First-principles data

compound  symmetry  system  theory  remark  surface energy per unit area [J/m2]
V5MoMn4  P4/mmm  (110) surface, 8.1 Å film  AM05  doubtful: it includes the strain energy of another functional's geometry  3.36